Within RPBE on r²SCAN+rVV10 geometries, an MFM capacitor at V = 0 (film: Pca21 Hf0.5Zr0.5O2 (001), both electrodes: Mo (110)) (8 cation planes thick, ordered alloy, bcc Mo strained to fit the film, single domain, polarization counted from cubic fluorite, with Si in place of all the outermost cations at its top interface, polarized toward the top interface) (remark: the same calculation in HSE06 missed its lab check; an interface reacted) is found to have an n-type SBH (polarization into the interface) of 0.82 eV.